Calculated properties

Al$_{2}$LiSbSe$_{2}$ in I$\bar{4}$m2, tetragonal by r2SCAN+rVV10, averaged at 300 K => average hole effective mass 0.522 m0